{"formula": "rhombohedral strontium bismuth telluride SrBi2Te4", "sg": "R-3m", "case": "temperature: 600, bands: hse06, carriers: electrons, doping: 19", "xc": "strained cells' stresses (r²SCAN+rVV10)", "P-wave modulus M as provided to AMSET [GPa]": 55}
{"formula": "orthorhombic AsCa2NZn", "sg": "Fmmm", "xc": "DFT-HSE06", "formation energy [eV/atom]": -0.85}
{"formula": "CaTi(BO3)2", "sg": "R-3", "xc": "r²SCAN+U+rVV10", "net magnetization [μ_B/atom]": 0.00}
{"formula": "NbPd2Te3", "sg": "P21/m", "xc": "G0W0 from r²SCAN", "inelastic lifetime τ of 2 eV electrons in the G0W0 approximation [fs]": 5.8, "electron IMFP at 2 eV (G0W0) [nm]": 1.1, "electron IMFP at 5 eV (G0W0) [nm]": 1.0, "G0W0 quasiparticle lifetime of holes 2 eV below the Fermi level [fs]": 5.0, "inelastic scattering length of holes at 2 eV in the G0W0 approximation [nm]": 1.1}